First-principles data

compound & symmetry & case & functional & remark & result \\
\hline
zinc titanium antimonide ZnTiSb2 & R3m & 2D sheet, N = 2 layers & optB88-vdW & doubtful: the gap is so narrow that the bands may be crossed or inverted & calculated E_gap 0.11 eV \\
Ti2SiGe & Pm & - & PBEsol & - & unit-cell parameter a 7.528 Å; b-axis length 3.622 Å; length of lattice vector c 8.782 Å \\